Crystal  Space group  Method  Refractive index anisotropy (Δn)  Refractive index  observed
cubic elpasolite Cs2KYF6  -  HSE06, of the electrons alone, at long wavelengths  0.000  1.430  -
BeAl2Po4  I-4  r2SCAN, of the electrons alone, at long wavelengths  0.011  3.036  -
BiSI  Pmmn  r2SCAN, of the electrons alone  0.991  2.996  -
Li4MoO5  P-1  HSE06, of the electrons alone, at long wavelengths  0.111  1.933  -
MgAl2Te4  Fd-3m  r2SCAN, of the electrons alone, at long wavelengths  0.000  2.847  -
LiLaO(OH)2  P21/m  HSE06, of the electrons alone, at long wavelengths  0.126  1.542  -
Na2NiP2  Cmcm  r2SCAN, of the electrons alone, at long wavelengths  2.264  3.830  -
Li3ClF6  Cmmm  HSE06, of the electrons alone, at long wavelengths  0.220  1.450  -
Ta3O7F  Pmmn  r2SCAN, of the electrons alone, at long wavelengths  0.384  2.241  -
NaBe4P3  P4/mmm  r2SCAN, of the electrons alone, at long wavelengths  0.386  2.776  -
KGe2SbTe4  C2/m  r2SCAN, of the electrons alone  1.539  4.664  -
ZnCl2  I-42d  r2SCAN, of the electrons alone, at long wavelengths  0.032  1.730  refractive index 1.713 (α, at 589 nm, higher of two principal indices)
TeO2  P212121  r2SCAN, of the electrons alone, at long wavelengths  0.117  2.188  TeO2 (P41212): refractive index 2.27 (at 633 nm); TeO2 (tellurite, Pbca): size of the birefringence 0.35 (single crystal, at 671 nm)
TlCuMgTe2  I-4m2  r2SCAN, of the electrons alone  0.051  3.060  -
Lu2S2BrCl  Pmm2  r2SCAN, of the electrons alone  0.308  2.069  -
ScPS4  P-1  r2SCAN, of the electrons alone, at long wavelengths  0.455  2.345  -
Na2TiO3  C2/c  HSE06, of the electrons alone, at long wavelengths  0.208  1.712  -
Sr3As11P3  P1  r2SCAN, of the electrons alone, at long wavelengths  0.188  3.003  -
La5As2O10(N3)  C2/m  r2SCAN, of the electrons alone, at long wavelengths  0.092  2.023  -
Li2IBr  P4mm  r2SCAN, of the electrons alone  0.015  1.753  -
K4PtTe2  R-3m  r2SCAN, of the electrons alone, at long wavelengths  0.368  2.007  -
NaLi3I4  R-3m  r2SCAN, of the electrons alone, at long wavelengths  0.004  1.918  -
VSbO4  C2/c  r2SCAN, of the electrons alone, at long wavelengths  0.472  2.448  -
AgPb2InS4  C2/m  r2SCAN, of the electrons alone, at long wavelengths  0.120  3.350  -
Ba2SrCl6  I4/mmm  r2SCAN, of the electrons alone  0.004  1.675  -
Na3CaW4O7N5  P1  r2SCAN, of the electrons alone, at long wavelengths  0.263  2.652  -
TlAgSe  Pnma  r2SCAN, of the electrons alone, at long wavelengths  0.269  3.685  -
Ba2BiBrCl6  Imm2  r2SCAN, of the electrons alone  0.176  2.007  -
K2Li(BF4)3  P-3c1  r2SCAN, of the electrons alone, at long wavelengths  0.007  1.324  -
LiIn5Te8  P-42m  r2SCAN, of the electrons alone, at long wavelengths  0.054  2.902  -
Na2TiAs2  Ibam  r2SCAN, of the electrons alone, at long wavelengths  1.513  3.007  -
MgBe2Br6  Pmm2  r2SCAN, of the electrons alone  0.065  1.777  -